DFT results

BiPdS [No. 198], neutral vacant palladium site (Va(Pd)), 24-atom cell, from the pure elements | rSCAN (remark: doubtful: it includes the strain energy of another functional's geometry) | formation enthalpy: 1.13 eV
Ga5Al3N6P2 [Cm] | DFT-PBEsol | density of electronic states g(E) within roughly 0.4 eV on either side of the Fermi level: 0.037 states/eV per atom